{"compound": "B1 MgO", "system": "magnesium–oxygen divacancy (V(Mg)–V(O)), charge -2", "method": "DFT (r2SCAN)", "remark": "such values missed their lab check, which had only other elements; the frozen core may make Mg's shifts 10 to 20% too large", "average change in magnesium 2p binding energy from its perfect-crystal value for 4 atoms 2.3 Å from the defect center (initial-state approximation) [eV]": -0.77, "average change in magnesium 2p binding energy from its perfect-crystal value for 4 atoms 3.1 Å from the defect center (initial-state approximation) [eV]": -0.82, "average change in magnesium 2p binding energy from its perfect-crystal value for 3 atoms 3.7 Å from the defect center (initial-state approximation) [eV]": -0.80, "average change in magnesium 2p binding energy from its perfect-crystal value for 3 atoms 4.4 Å from the defect center (initial-state approximation) [eV]": -0.92}